Relaxed structures from a DFT study of interstitial H near the interface of Al2O3 on 4H-SiC(0001)

They can include metastable forms and reference structures, such as a clean host or a free molecule. Learned potentials proposed many of the starting structures, and made any amorphous part.

A periodic cell (Al100C150H9O162Si150, charge -1), relaxed in HSE06:
571
Lattice="10.6706 11.0892 0 -11.5242 11.0892 0 0.2194 0.2714 24.2736" pbc="T T T"
C -3.374 11.869 0.108
C 7.762 11.877 0.131
C 0.045 19.304 0.135
C -3.79 3.73 0.235
C -4.633 6.652 0.191
C 0.414 8.222 0.198
C -5.543 9.612 0.225
C 5.586 9.645 0.196
C -1.201 14.184 0.219
C -4.217 14.825 0.236
C -7.218 15.543 0.161
C 3.84 15.533 0.172
C -2.806 20.032 0.194
C 0.088 0.131 0.301
C 2.196 2.289 0.339
C -0.771 3.091 0.257
C -7.651 7.545 0.309
C 3.425 7.548 0.29
C -2.457 8.908 0.269
C 2.573 10.496 0.286
C -0.39 11.18 0.287
C -6.369 12.61 0.324
C 4.742 12.61 0.324
C -5.037 17.78 0.256
C 1.291 5.252 0.382
C -1.644 5.981 0.434
C -8.492 10.462 0.44
C 1.776 13.437 0.374
C 0.862 16.344 0.373
C -2.067 17.068 0.411
Si -2.491 2.52 0.81
Si -6.365 6.195 0.762
Si 4.739 6.214 0.78
Si -4.232 8.398 0.796
Si 6.911 8.43 0.79
Si -5.065 11.341 0.801
Si 6.058 11.364 0.815
Si -2.921 13.599 0.782
Si 5.167 14.363 0.846
Si 0.464 1.868 0.925
Si 2.64 4.03 0.908
Si -3.378 5.451 0.889
Si 1.691 7.033 0.864
Si 3.916 9.231 0.917
Si -10.224 9.888 0.905
Si 0.857 9.904 0.888
Si -2.121 10.677 0.853
Si 9.02 10.693 0.864
Si 0.018 12.935 0.877
Si -5.921 14.354 0.855
Si -3.796 16.541 0.9
Si 1.289 18.114 0.855
Si -1.589 18.796 0.927
Si -1.202 7.706 0.987
Si -7.172 9.208 1.003
Si -8.039 12.176 1.027
Si 3.054 12.174 0.989
Si 2.199 15.154 1.005
Si -0.391 4.755 1.075
Si -0.82 15.834 1.052
C -2.504 2.522 2.738
C -6.369 6.23 2.71
C 4.73 6.232 2.709
C -4.203 8.431 2.725
C 6.912 8.452 2.711
C -5.067 11.389 2.731
C 6.038 11.395 2.732
C -2.928 13.607 2.722
C 0.477 1.803 2.804
C 2.614 4.016 2.797
C -3.375 5.474 2.784
C 1.745 6.978 2.772
C -1.224 7.709 2.845
C 3.887 9.219 2.788
C -10.205 9.924 2.792
C 0.907 9.928 2.78
C -2.086 10.668 2.756
C 9.018 10.669 2.758
C 3.038 12.156 2.833
C 0.056 12.894 2.776
C -5.929 14.362 2.758
C 5.165 14.364 2.754
C -3.795 16.563 2.785
C 1.324 18.069 2.77
C -1.639 18.803 2.804
C -0.385 4.747 2.9
C -7.207 9.207 2.854
C -8.055 12.162 2.868
C 2.183 15.121 2.851
C -0.811 15.836 2.884
Si -1.238 1.305 3.408
Si -2.109 4.239 3.434
Si -5.088 5.002 3.388
Si 3.035 5.752 3.392
Si -2.946 7.205 3.409
Si -5.915 7.946 3.385
Si 5.185 7.957 3.353
Si -8.919 8.696 3.432
Si 2.183 8.696 3.412
Si -0.807 9.443 3.416
Si -3.793 10.16 3.376
Si 7.312 10.17 3.379
Si -6.758 10.922 3.441
Si 4.339 10.921 3.417
Si -9.774 11.651 3.431
Si 1.321 11.65 3.417
Si -1.663 12.39 3.392
Si -4.638 13.117 3.363
Si 6.457 13.125 3.369
Si -7.621 13.89 3.44
Si 3.477 13.886 3.438
Si -2.532 15.322 3.425
Si -5.51 16.089 3.384
Si 2.615 16.855 3.416
Si -0.368 17.575 3.446
Si -3.359 18.298 3.389
Si -1.236 20.528 3.422
Si 0.914 3.516 3.455
Si 0.056 6.487 3.462
Si 0.476 14.602 3.458
C -1.236 1.302 5.304
C 0.911 3.513 5.333
C -2.097 4.248 5.321
C -5.083 5 5.29
C 3.038 5.742 5.294
C 0.054 6.476 5.337
C -2.944 7.21 5.304
C -5.922 7.945 5.29
C 5.177 7.951 5.263
C -8.918 8.689 5.321
C 2.186 8.689 5.304
C -0.803 9.439 5.305
C -3.793 10.162 5.28
C 7.307 10.167 5.278
C -6.773 10.913 5.322
C 4.324 10.912 5.302
C -9.771 11.644 5.316
C 1.328 11.646 5.305
C -1.659 12.391 5.294
C -4.646 13.122 5.275
C 6.449 13.125 5.277
C -7.628 13.878 5.324
C 3.47 13.872 5.321
C 0.48 14.6 5.334
C -2.52 15.335 5.313
C -5.506 16.09 5.282
C 2.612 16.836 5.311
C -0.372 17.566 5.328
C -3.364 18.302 5.287
C -1.234 20.527 5.308
Si 0.475 1.786 5.937
Si 2.616 4.019 5.939
Si -0.382 4.745 5.942
Si -3.375 5.488 5.928
Si -6.352 6.231 5.933
Si 4.745 6.232 5.912
Si 1.761 6.965 5.94
Si -1.236 7.711 5.929
Si -4.223 8.443 5.924
Si 6.878 8.443 5.908
Si -7.201 9.182 5.931
Si 3.897 9.182 5.915
Si 0.905 9.919 5.928
Si -2.089 10.664 5.915
Si 9.007 10.665 5.922
Si -5.066 11.397 5.917
Si 6.03 11.399 5.911
Si -8.06 12.144 5.929
Si 3.038 12.141 5.923
Si 0.049 12.873 5.933
Si -2.948 13.614 5.923
Si 8.146 13.615 5.93
Si -5.914 14.365 5.916
Si 5.181 14.365 5.921
Si 2.188 15.106 5.939
Si -0.808 15.835 5.937
Si -3.797 16.578 5.916
Si -1.661 18.799 5.926
Si 0.474 21.009 5.938
Si 1.332 18.056 5.951
C 0.476 1.782 7.819
C 2.613 4.012 7.824
C -0.384 4.741 7.825
C -3.366 5.492 7.812
C 4.745 6.229 7.804
C 1.757 6.954 7.826
C -1.236 7.709 7.806
C -4.229 8.445 7.812
C 6.873 8.441 7.795
C -7.207 9.182 7.825
C 3.892 9.179 7.809
C 0.909 9.907 7.81
C -2.089 10.662 7.801
C 9.007 10.664 7.806
C -5.076 11.393 7.8
C 6.022 11.392 7.794
C -8.063 12.141 7.809
C 3.038 12.137 7.804
C 0.055 12.868 7.816
C -2.951 13.614 7.812
C 8.142 13.613 7.818
C -5.913 14.366 7.804
C 5.184 14.365 7.808
C 2.187 15.098 7.826
C -0.806 15.832 7.821
C -3.79 16.581 7.801
C 4.318 17.318 7.821
C 1.332 18.044 7.836
C -1.66 18.798 7.804
C 0.478 20.999 7.818
Si -0.817 3.007 8.436
Si 3.463 7.454 8.447
Si 0.47 8.182 8.45
Si -2.522 8.934 8.438
Si 8.577 8.935 8.435
Si 5.6 9.669 8.446
Si 2.61 10.415 8.443
Si -0.373 11.134 8.431
Si -3.381 11.882 8.43
Si 7.715 11.883 8.439
Si -6.349 12.637 8.417
Si 4.751 12.634 8.418
Si -9.337 13.373 8.441
Si 1.766 13.369 8.443
Si -1.237 14.098 8.427
Si -7.198 15.592 8.437
Si 3.9 15.59 8.444
Si -2.086 17.079 8.443
Si -5.068 17.805 8.443
Si -0.802 22.227 8.438
Si 1.322 5.229 8.462
Si -1.662 5.99 8.45
Si -4.642 6.717 8.457
Si -5.501 9.675 8.466
Si -8.491 10.418 8.451
Si -4.213 14.872 8.454
Si 6.884 14.871 8.464
Si 0.9 16.318 8.467
Si 3.038 18.549 8.464
Si 0.045 19.273 8.454
C -0.831 2.987 10.312
C -1.649 6.002 10.325
C -4.641 6.713 10.336
C 3.45 7.447 10.342
C 0.474 8.166 10.343
C -2.53 8.936 10.312
C 8.573 8.939 10.311
C 5.591 9.662 10.346
C -8.496 10.428 10.35
C 2.61 10.422 10.341
C -0.367 11.115 10.316
C -3.399 11.873 10.319
C 7.697 11.871 10.333
C -6.354 12.648 10.285
C 4.751 12.642 10.286
C -9.335 13.376 10.342
C -1.246 14.081 10.303
C -7.2 15.582 10.335
C 3.901 15.581 10.337
C -2.073 17.091 10.316
C -5.066 17.8 10.324
C 0.052 19.259 10.344
C -0.797 22.21 10.321
C 1.313 5.206 10.369
C -5.511 9.677 10.379
C 1.774 13.368 10.351
C -4.205 14.887 10.376
C 6.893 14.888 10.382
C 0.895 16.297 10.379
C 3.029 18.548 10.361
Si 0.47 1.767 10.899
Si 2.616 4.005 10.937
Si 4.759 6.227 10.936
Si 3.885 9.17 10.938
Si -2.098 10.649 10.896
Si 9.002 10.653 10.91
Si 3.065 12.146 10.941
Si -8.048 12.157 10.933
Si 0.049 12.851 10.888
Si -2.955 13.59 10.872
Si 8.131 13.59 10.905
Si -5.911 14.356 10.924
Si 5.192 14.352 10.926
Si 2.2 15.091 10.944
Si 4.332 17.316 10.945
Si -0.427 4.719 10.957
Si -3.326 5.552 11.041
Si 1.744 6.924 10.957
Si -1.25 7.723 10.966
Si -4.228 8.428 11.001
Si 6.873 8.428 10.984
Si -7.22 9.19 10.972
Si 0.913 9.879 10.955
Si -5.114 11.411 10.968
Si 5.983 11.389 10.964
Si -0.849 15.815 10.953
Si -3.751 16.64 11.027
Si 1.324 18.021 10.969
Si -1.668 18.812 10.956
Si 0.478 20.974 10.962
H 0.496 1.729 12.376
H 4.736 6.203 12.426
H 0.065 12.81 12.363
H 4.304 17.281 12.436
O -0.569 4.611 12.538
O -2.03 10.7 12.528
O 9.094 10.711 12.544
O -3.044 13.482 12.529
O -1.005 15.729 12.536
O 2.76 3.998 12.616
O 1.809 6.868 12.615
O -1.372 7.888 12.618
O -4.203 8.296 12.596
O 6.911 8.309 12.581
O -7.331 9.317 12.617
O 3.808 9.26 12.579
O 0.918 9.678 12.597
O 5.778 11.462 12.599
O -5.31 11.561 12.612
O 3.214 12.216 12.613
O -7.929 12.252 12.599
O 8.03 13.5 12.567
O -5.929 14.248 12.601
O 5.179 14.247 12.595
O 2.363 15.085 12.622
O -3.577 16.828 12.649
O 1.402 17.983 12.624
O -1.772 18.971 12.608
O 0.467 20.772 12.609
O -3.153 5.734 12.661
Al 4.276 10.805 13.463
Al -6.841 10.924 13.545
Al -7.53 13.938 13.533
Al 3.59 13.93 13.547
Al -3.436 18.498 13.535
Al -3.041 7.398 13.577
Al -4.602 13.298 13.627
Al -1.737 4.004 13.704
Al 1.97 8.433 13.674
Al -0.992 9.381 13.714
Al -1.945 12.081 13.736
Al 6.474 13.368 13.728
Al -2.156 15.095 13.697
Al 1.64 19.576 13.667
Al -1.362 20.476 13.707
Al 9.137 12.066 13.788
Al 2.518 5.342 13.947
Al 2.157 16.458 13.938
O -0.776 2.539 14.208
O -1.176 13.643 14.152
O -0.63 11.059 14.401
O 10.433 11.04 14.484
O -3.804 14.755 14.512
O -3.375 3.71 14.57
O -2.452 8.858 14.641
O -8.344 10.112 14.632
O 2.72 10.053 14.573
O 7.524 12.043 14.605
O -3.545 12.055 14.563
O -6.544 12.83 14.594
O 4.697 12.939 14.612
O -2.818 19.915 14.623
O 3.876 4.291 14.729
O 2.848 7.003 14.714
O 3.51 15.397 14.731
O 2.489 18.121 14.692
O 0.444 8.716 14.758
Al 1.093 10.961 14.813
O 1.623 12.677 14.815
O 0.105 19.899 14.809
Al -10.038 10.91 14.91
O 0.834 15.573 14.913
O 1.236 4.48 14.984
O -9.565 12.64 14.955
Al 0.323 13.809 15.039
Al 0.694 2.722 15.137
O -1.355 5.132 15.091
O -5.863 10.352 15.076
O 5.171 10.36 15.095
O -1.817 16.215 15.129
O -3.927 17.85 15.21
O -3.497 6.761 15.26
Al -3.724 16.14 15.64
Al -3.186 5.071 15.738
Al 6.686 11.077 15.77
Al -4.403 11.153 15.76
Al -0.286 16.521 15.925
Al 0.112 5.438 15.998
Al -7.172 9.532 16.027
Al 3.829 9.534 16.023
Al 4.31 12.4 16.235
Al -3.357 19.347 16.226
Al -3.023 8.344 16.268
Al -6.792 12.477 16.304
Al -7.137 15.436 16.41
Al 4.025 15.396 16.42
Al 2.808 7.109 16.47
O -5.352 15.455 16.537
O 0.599 17.899 16.537
Al 2.473 18.192 16.456
O 0.946 6.852 16.607
Al 0.337 8.576 16.603
O 0.598 10.593 16.569
O -0.455 13.376 16.627
O -6.517 7.93 16.715
O -10.473 10.603 16.717
O 5.805 15.329 16.739
Al -0.006 19.622 16.659
O -0.09 2.373 16.765
O 4.514 7.931 16.802
O 2.307 8.819 16.824
O -5.095 12.514 16.774
O -8.73 8.829 16.877
O 7.384 9.9 16.885
O -3.728 10.024 16.912
O 5.961 12.355 16.875
O -7.476 11.025 17.042
O 3.49 11.036 16.978
O -1.428 8.435 17.149
O 3.616 13.779 17.137
O -1.801 19.424 17.118
O -7.493 13.85 17.204
O 2.814 16.528 17.218
O -2.293 5.047 17.35
O 3.207 5.496 17.264
O -2.961 15.783 17.342
Al -0.147 11.919 17.54
Al -4.446 14.096 17.456
Al 0.43 0.944 17.612
O -0.177 15.737 17.558
O 0.292 4.721 17.672
Al 6.441 13.9 17.675
Al -1.468 14.487 17.686
O -4.295 18.367 17.716
Al -1.124 3.594 17.82
O -3.903 7.477 17.771
Al -9.014 10.447 17.802
Al 1.944 10.379 17.797
O -2.869 13.391 17.883
O 8.131 13.576 17.984
Al 5.575 7.665 18.198
Al -5.696 7.736 18.311
O 1.444 12.092 18.335
Al 1.403 16.14 18.328
Al 1.828 5.2 18.44
Al -2.542 6.485 18.392
O -9.491 12.179 18.352
Al -3.243 17.142 18.447
O 0.567 9.032 18.607
O -1.326 11.128 18.597
Al 2.832 13.126 18.581
O 0.133 19.756 18.586
Al 7.145 10.161 18.67
Al -4.051 10.273 18.679
Al -8.196 13.294 18.745
O 5.548 9.372 18.911
O -5.631 9.544 18.88
O 10.11 11.377 18.937
Al -1.229 9.08 18.978
O -5.189 14.435 19.025
Al -1.607 19.568 18.96
O 2.283 3.591 19.243
O 1.89 14.557 19.153
O 2.693 9.996 19.305
O -0.938 13.695 19.275
O -1.876 17.834 19.308
O -0.675 2.848 19.425
O -5.543 6.181 19.442
O -1.344 7.264 19.431
O -7.356 7.717 19.413
O -8.555 9.934 19.412
Al -2.347 12.436 19.37
Al 8.742 12.549 19.45
O 5.828 14.403 19.367
O 5.234 6.361 19.517
O 8.279 9.161 19.522
O 7.097 11.741 19.469
O -4.139 11.879 19.539
O 4.187 12.228 19.494
Al 1.563 19.206 19.542
O -2.935 9.344 19.628
O 1.194 17.341 19.585
O 1.714 6.491 19.704
Al -6.914 10.423 19.735
Al 4.311 10.396 19.686
O -6.937 12.27 19.652
O -2.842 5.403 19.798
Al 1.767 8.456 19.839
Al -4.474 4.941 19.971
O -3.754 16.414 19.95
Al -5.441 15.879 20.082
Al 0.881 2.978 20.189
Al -5.433 13.157 20.239
Al 0.534 13.956 20.16
Al 5.398 13.133 20.541
O 3.388 8.256 20.614
Al 3.987 17.85 20.708
Al -0.771 22.131 20.688
O -1.263 20.317 20.785
Al -1.668 6.295 20.941
O 1.19 1.454 20.991
Al 4.425 7.011 21.004
O -0.934 9.641 21.018
O 1.047 12.46 21.05
O -6.562 14.614 21.002
Al -2.256 17.194 20.954
O 0.662 4.325 21.233
O 9.232 11.94 21.239
O -1.98 12.127 21.198
O 0.262 15.297 21.225
Al 8.521 9.102 21.367
Al -2.696 9.169 21.427
O -6.895 10.01 21.428
Al 1.016 17.082 21.401
O 1.369 19.129 21.4
Al 1.518 5.899 21.485
O 1.357 9.134 21.526
O 4.51 10.385 21.458
Al -0.416 11.317 21.501
O 2.981 16.615 21.545
O 3.945 13.677 21.607
O 3.421 5.716 21.703
O -0.098 6.896 21.745
O -2.897 7.368 21.698
O -5.534 7.693 21.742
O -0.701 17.798 21.734
O -3.281 18.439 21.715
O -4.606 5.009 21.791
O 5.724 7.909 21.84
O 6.808 13.328 21.783
O -4.336 13.388 21.766
O 7.252 10.261 21.939
O -10.16 10.353 21.933
O -4.054 10.249 21.983
O -2.333 15.682 22.03
O -5.207 16.289 22.042
O -1.843 4.68 22.084
Al 3.001 9.404 22.067
Al 2.494 12.566 22.147
Al -8.451 9.431 22.227
Al -0.39 19.573 22.327
Al -3.381 11.921 22.356
Al 7.866 11.906 22.376
Al -7.037 15.574 22.438
Al -4.307 6.706 22.509
Al -0.069 8.585 22.5
Al 5.717 9.595 22.509
Al -9.57 11.992 22.512
Al -3.399 3.883 22.554
Al -5.657 9.377 22.554
Al -3.906 14.99 22.552
Al 3.462 15.23 22.598
Al -4.671 17.922 22.616
Al -0.675 15.381 22.738
Al -0.242 4.262 22.782
O -1.818 9.151 23.14
O 2.744 11.013 23.061
O -0.037 11.407 23.148
O -2.12 20.312 23.058
O 3.584 8.191 23.172
O -7.406 8.37 23.236
O -9.143 13.569 23.155
O 2.157 13.946 23.194
O 0.819 16.422 23.23
O 1.204 5.323 23.257
O -8.278 10.958 23.264
H 10.741 11.429 23.502
H -6.258 12.866 23.506
H 4.927 12.876 23.505
H -1.367 6.305 23.621
H -1.796 17.382 23.595
